Calculated properties

We ran LAK ΔSCF on r2SCAN geometries on an In atom (with a share of the trapped electrons; neighbours O at 2.16, 2.17, 2.22 and 2.34 Å; nearest metal Zn at 2.80 Å; 1.85 Å from the defect) at an O vacancy holding one H (charge -1; as H on metal; the missing O was bonded to 2 In and 2 Zn; nearest metals In at 1.9 Å, Zn at 2.1 Å, Zn at 2.1 Å, In at 2.2 Å and Zn at 3.5 Å) in amorphous InZnO_x (In/Zn = 1/2) (remark: not checked against measurements; a learned potential made the glass; it may ionize in a larger cell; metals trap two of the electrons, and in HSE06 such forms are almost never as stable as charge +1; without the cell's charged background, about 0.2 eV higher per unit of positive charge) and found that its In 3d core-level shift (CLS) from the mean In binding energy in the pristine film is -0.73 eV.

We ran optB86b-vdW on r2SCAN geometries on vacancy-mediated migration of Fe in IrO₂ in P4₂/mnm (on Ir's site, paired with a vacancy of Ir, rich limits set by the pure elements or spontaneous vacancies, ignoring other compounds) (remark: the same calculation in r2SCAN missed its lab check; a saddle isn't fully relaxed; a lower path may be missing; diffusion in real samples may be far faster) and found that its Q with thermal equilibrium vacancies (Ir-rich limit) is 6.96 eV and its Q with thermal equilibrium vacancies (O-rich limit) is 4.12 eV.

When Ge on Ga's site next to Mn on Ga's site in wurtzite GaN in P63mc (charge +1, spin 2, about C1 symmetry, nucleus: Ga with 4 N at 1.93 to 1.98 Å, 3.18 Å from the atom with the most spin) is calculated with PBEsol on HSE06 geometries, the C_Q(⁶⁹Ga) is 10.0 MHz and the net unpaired spin inside the atomic Voronoi polyhedron is 0.010 electrons.

When C_Ga near the Si₃N₄/GaN polar-face interfaces (3.7 Å into the GaN from interface 1, the Ga face, (0001), of GaN against Si3N4) is calculated with TASK (remark: one site in one model; the same calculation in HSE06 missed its lab check), the E(+2/+1) − E_V, with E_V of GaN is 0.30 eV and the E(+1/0) − E_V, with E_V of GaN is 2.34 eV.

When an O atom (bonded to 2 Ga and 1 Zn; 2.68 Å from the defect) at an O vacancy with one H 2.8 Å away (charge -1; as H on metal; the missing O was bonded to 1 In, 1 Ga and 2 Zn; the metals nearest to the vacant site are Ga at 1.5 Å, In at 1.8 Å, Zn at 2.7 Å, Zn at 2.9 Å and Zn at 3.0 Å) in amorphous InGaZnO_x (In/Ga/Zn molar ratio 3/1/2) is calculated with LAK on r2SCAN geometries (remark: such values missed their lab check; a learned potential made the glass; it may ionize in a larger cell; metals trap two of the electrons, and in HSE06 such forms are almost never as stable as charge +1), the ¹⁷O quadrupolar coupling constant C_Q is 3.14 MHz.

When the band of the antisymmetric Hf-O stretch of O bonded to three Hf and Si (one mode per cell) at the reacting site after the step O-H* + SiH3(NSi2H6) → O-SiH3* + disilazane on hydroxyl-terminated monoclinic HfO₂(-111) with 2.3 terminal and 2.3 bridged OH per nm² (1.3 nm² cell) is calculated with r2SCAN+rVV10 (remark: the product may have lower forms), the average length of the stretching bonds is 2.200 angstrom and the interatomic force constant along the bond axis, from the Cartesian Hessian is 2.3 eV/Å².

We ran r2SCAN+rVV10 on the reaction Br(g) → Br(surface) on Br-adsorbed InP(110) (θ = 10.9 Br/nm², initially adsorbate-free surface) (1.47 nm² cell) (remark: this method missed its lab check on metals; a rebuilt layer, which a real surface needn't reach) and found that its ΔE_r averaged over coverage from 0 to this value is -2.60 eV.

We ran RPBE-D3(0) on r2SCAN+rVV10 geometries on one Cl atom on free-standing monolayer h-BN with a tetravacancy centred on a missing N (the N and its three neighbours) whose 6 edge atoms are O (remark: r2SCAN+rVV10 missed the one such barrier measured; a trap on the path costs more to leave; the atom probably desorbs more easily than it passes; partly strain, at r2SCAN+rVV10's lattice constant) and found that its barrier to cross the sheet from the site where it first adsorbs is 1.47 eV.

When an Ga atom dissolved interstitially in amorphous Ni₅₀Ta₅₀ (relaxed from the largest voids, mean over sites) is calculated with RPBE on r2SCAN geometries (remark: not checked against measurements; a learned potential made the glass), the formation energy in the Ga-rich limit (bulk Ga reference) is 0.11 eV.

We ran DFT-r2SCAN on cubic BN (F-43m) with C on 1.56% of the B sites (1.3×10²¹ cm⁻³) (periodic array of neutral dopants, at the undoped r2SCAN lattice, site symmetry 3m, no spin-orbit coupling) (remark: not checked against measurements) and found that its net magnetic moment per dopant is 1 μB, its local magnetization on C is 0.44 μB and its magnetic moment μ_NN on the neighbors of C is 0.13 μB.

When interstitial H in non-crystalline Sn-Zn oxide of metal ratio Sn:Zn = 1:1 (155-atom sample no. 5, Fermi level at the conduction band minimum, against ½H2) is calculated with DFT-HSE06 (remark: a learned potential made the glass; the activation energy is too high, to judge by measurements on In-Ga-Zn oxides), the E_f + E_m (lowest formation energy, long-range migration barrier), q = +1 is 0.10 eV.

We ran PBEsol on r2SCAN geometries on vacancy-mediated migration of Co in Mo₃Al in Pm-3n (on Mo's site, paired with a vacancy of Mo, rich limits set by the pure elements or spontaneous vacancies, ignoring other compounds) (remark: the same calculation in r2SCAN missed its lab check; an upper bound; diffusion in real samples may be far faster) and found that its Q with thermal equilibrium vacancies (Mo-rich limit) is 5.87 eV and its Q with thermal equilibrium vacancies (Al-rich limit) is 5.55 eV.

When a Ga atom (neighbours O at 1.87, 1.88 and 1.90 Å; H at 1.59 Å; nearest metal In at 2.97 Å; 1.54 Å from the defect) at an O vacancy holding one H (charge -1; as H on metal; the missing O was bonded to 3 Ga; nearest metals Ga at 1.5 Å, Ga at 2.1 Å, Ga at 2.4 Å, Ga at 3.7 Å and Ga at 3.8 Å) in amorphous In-Ga-Zn oxide (In:Ga:Zn = 1:4:1) is calculated with LAK ΔSCF on r2SCAN geometries (remark: not checked against measurements; a learned potential made the glass; metals trap two of the electrons, and in HSE06 such forms are almost never as stable as charge +1; without the cell's charged background, about 0.2 eV higher per unit of positive charge), the Ga 2p core-level shift (CLS) from the mean Ga binding energy in the pristine film is -0.24 eV.

We ran rev-vdW-DF2 on dissociative loss of I from Al(N(CH₃)₂)3I* to Al(N(CH₃)₂)3* + I* on Al-terminated ZrAl₃(110) of D0₂₃ type (remark: this method missed its lab check) and found that its activation barrier relative to the adsorbed reactant is 0.55 eV.

When Al on La's site next to Ge on La's site in hexagonal La2O3 in P-3m1 (charge -3, at a 4-fold site of O, C1 symmetry, local vibrational mode: the highest of 4, mainly a stretch of O-Al) is calculated with PBEsol at r2SCAN's lattice (remark: its lab check passed, but had no case like this), the harmonic vibrational frequency is 701 cm-1.

We ran rev-vdW-DF2 on an ordered monolayer of the phosphonic acid C12H11O3P (R-PO(OH)2 → RPO3H* + H*, R = biphenyl-4-yl, H* on a surface anion) on bare monoclinic ZrO₂(-111) substrate (2.25 molecules per nm², 1 per cell) (remark: this kind of calculation missed its lab check; such changes were mostly too negative; protons moved, so the layer isn't quite the equation's product) and found that its work function shift relative to the uncoated surface, from the vacuum potential step in the absence of band bending is -1.28 eV.

When the gas-phase ligand exchange NbBr5 + BCl3 → NbBr4Cl + BBrCl2 is calculated with transition-state theory with Eckart tunneling on PBE0-D3(BJ)//ωB97X-D3(BJ) (remark: not checked against measurements), the log₁₀ of the rate coefficient in cm³ molecule⁻¹ s⁻¹ at 100 °C in the high-pressure limit is -17.0, the log₁₀ of the rate coefficient in cm³ molecule⁻¹ s⁻¹ at 200 °C in the high-pressure limit is -16.6, the log₁₀ of the rate coefficient in cm³ molecule⁻¹ s⁻¹ at 300 °C in the high-pressure limit is -16.3 and the log₁₀ of the rate coefficient in cm³ molecule⁻¹ s⁻¹ at 400 °C in the high-pressure limit is -16.1.

When the recoil ejection of Cl from the surface of hydrogen-terminated silicon (110) surface (one H per topmost atom) after uptake of 4.8 HCl per square nanometer (kick along the outward normal to the Cl atom, which has 1 Cl-Si bond to the surface and is outermost, 1.25 nm² cell at 0 K, one trajectory after a recoil of 4.766 eV) is calculated with r2SCAN molecular dynamics, the change in potential energy ΔU at t = 10.27 fs is 0.63 eV, the change in potential energy ΔU at t = 22.5 fs is 1.57 eV, the change in potential energy ΔU at t = 37.9 fs is 2.28 eV, the change in potential energy ΔU at t = 62.1 fs is 2.69 eV, the change in potential energy ΔU at t = 106.1 fs is 3.43 eV and the change in potential energy ΔU at t = 178.22 fs is 3.30 eV.

We ran ωB97M-V//r2SCAN+rVV10 on the reaction Ti* + 4 Htfac(g) → Ti vacancy holding 4 H + Ti(tfac)4(g) (tfac = trifluoroacetylacetonate) at a top Ti atom (originally bonded to 5 O) on TiO₂ (rutile, P4₂/mnm, clean (110) surface) (1.15 nm² cell) (remark: r2SCAN+rVV10 missed its lab check on which materials etch; sensitive to the slab's thickness) and found that its overall reaction energy, normalized per atom removed is -1.53 eV.

When a Zn atom (bonded to 4 O; 3.00 Å from the defect) at an O vacancy (charge 0; the missing O was bonded to 2 Ga and 1 Zn; nearest metals Ga at 1.5 Å, Ga at 1.5 Å, Zn at 2.1 Å, Zn at 3.0 Å and Zn at 3.4 Å) in amorphous GaZnO_x (Ga/Zn = 1/5) is calculated with DFT-r2SCAN (remark: such values missed their lab check; a learned potential made the glass), the ⁶⁷Zn NQCC (C_Q) is 46.6 MHz and the quadrupole asymmetry parameter η is 0.32.

When Ir(100) with an adsorbed Ir atom is calculated with RPBE//rev-vdW-DF2 (remark: the same calculation in rev-vdW-DF2 missed its lab check), the formation energy referenced to solid Ir is 0.70 eV.

We ran DFT-r2SCAN on N on O's site next to O on N's site in Si2N2O in Cmc21 (in its lowest form at each charge) (remark: not checked against measurements) and found that its minimum eigenvalue of the elastic dipole tensor P(q = -2), electron chemical potential at the VBM (positive for a defect that expands the host) is -3.5 eV, its intermediate principal value of the elastic dipole tensor (positive = expansive) for charge state -2, Fermi level at the VBM is 1.7 eV and its largest principal value of the elastic dipole tensor in charge state -2 with the Fermi level at the VBM (positive for lattice expansion) is 10.1 eV.

When the band of the symmetric C-H stretch of CH2 bonded to C and three Mo (one mode per cell) at the reacting site after the step ZnEt2 → ZnEt* + Et* on adsorbate-free Mo(110) (1.1 nm² cell) is calculated with r2SCAN+rVV10 (remark: the product may have lower forms), the average length of the stretching bonds is 1.127 angstrom and the interatomic force constant along the bond axis, from the Cartesian Hessian is 22.1 eV/Å².

When the band of the antisymmetric deformation of CH3 bonded to Ru and Si (mixed with the antisymmetric deformation of CH3 bonded to Si; the higher in wavenumber of 2 such; 2 modes per cell) at the reacting site before the step SiMe3* → SiMe2* + Me* (earlier: SiMe3(NMe2) dissociates at its bond to NMe2) on adsorbate-free Ru(0001) (1.0 nm² cell) is calculated with r2SCAN+rVV10 (remark: such values missed their lab check in r2SCAN+rVV10), the intensity-weighted ⟨ν̃_harm⟩ is 1432 cm-1 and the harmonic frequency ω of the deuterated analog (D for H) is 1037 cm-1.

When the reaction O-H* + SiH3(NiPr2) → O-SiH3* + HNiPr2 (first ligand exchange) on hydroxylated MgO(111), with 13.1 bridging OH per nm² (0.91 nm² cell) is calculated with r2SCAN+rVV10, the energy of the slab's highest occupied state with respect to vacuum prior to reaction is -3.81 eV, the position of the initial slab's lowest empty electronic state relative to E_vac is -0.59 eV, the E_HOMO (slab, vs. vacuum, after reaction, any gas product removed) is -4.57 eV and the lowest unoccupied energy level of the product slab with respect to vacuum, without any gaseous by-product is -1.30 eV.

When Zn_Mo in a-MoN (mean over sites) is calculated with DFT-r2SCAN (remark: not checked against measurements; a learned potential made the glass), the energy of substitution with Zn and Mo chemical potentials taken from the bulk elements is 1.42 eV.

When an O atom (bonded to 2 In and 2 Zn; 3.33 Å from the defect) at an O vacancy holding one H (charge +1; as H on metal; the missing O was bonded to 4 In; nearest metals In at 2.1 Å, In at 2.1 Å, In at 2.5 Å, In at 2.9 Å and Zn at 3.7 Å) in amorphous InGaZnO_x (In/Ga/Zn molar ratio 10/1/1) is calculated with DFT-r2SCAN (remark: such values missed their lab check; a learned potential made the glass), the ¹⁷O quadrupolar coupling constant C_Q is 1.72 MHz and the quadrupole asymmetry parameter η is 0.31.

When an ordered monolayer of the carboxylic acid C8H8O2 (R-COOH → RCOO* + ½ H2, R = benzyl) on bare Al(111) (4.84 molecules per nm², 2 per cell) is calculated with optB88-vdW on rev-vdW-DF2 geometries (remark: not checked against measurements; a thicker slab binds a little more weakly), the energy change per molecule on reaction of the gas with the uncoated surface (negative if energy is released) is -2.38 eV.

When SiH₄* + Cl* → SiH₃* + HCl* over the Ni/Si-terminated (111) face of NiSi at an initial Cl coverage of 6.9 nm⁻² (1.16 nm² cell) is calculated with harmonic transition-state theory on rev-vdW-DF2 (remark: this method missed its lab check on clean surfaces' barriers; the surface itself rearranges; DFT didn't follow the whole path), the log10 of the reverse rate constant in s⁻¹ at 300 °C, per site at unit coverages is 1.4.

When the reaction Y-O + NH3 → Y-NH2 + H-O of one molecule with one Y-O bond in non-crystalline Y₂Si₂O₇ (at one 2.3 Å bond picked as typical, with the attacked Y bonded to 7 O, and the leaving O to 1 Si and 3 Y at angles of 98°, 105° and 129° to the bond) is calculated with r2SCAN+rVV10 (remark: a learned potential made the glass; other bonds change too; the attacked bond doesn't fully break), the ΔZPE‡ relative to the separated gas molecule and glass host is 0.06 eV and the change in zero-point energy on reaction (from the free molecule and the empty glass) is 0.09 eV.

We ran DD-r2SCAN on the complex formed by B substituting for Al and a vacant N site (BAl–VN) in wurtzite AlN in P6₃mc (net spin 1 μB at charge +2 and 0 μB at charge +1) (remark: such values missed their lab check) and found that its vertical emission energy for recombination of a conduction band electron with the defect in charge state +2 is 3.38 eV, its vertical optical ionization energy, electron to the conduction band, initial charge state +1 is 5.78 eV, its vertical emission energy for radiative capture of a hole by the defect in charge state +1 is 0.87 eV and its E_opt (vertical), hole photoionization to the valence band from charge +2 is 3.27 eV.

When an H atom (neighbours In at 1.94 Å (which has 5 O), In at 1.99 Å (5 O); nearest O at 2.60 and 2.74 Å) at interstitial H (charge -1; as H on metal; nearest metals In at 1.9 Å, In at 2.0 Å, In at 2.9 Å, In at 3.1 Å and In at 3.3 Å) in amorphous InZnO_x (In/Zn = 5/1) is calculated with LAK on r2SCAN geometries (remark: such values missed their lab check, which had only other elements; a learned potential made the glass; usually not the lowest form at this charge; includes a lasting rearrangement of the glass), the ²H quadrupole coupling constant C_Q is 0.046 MHz and the quadrupole asymmetry parameter η is 0.30.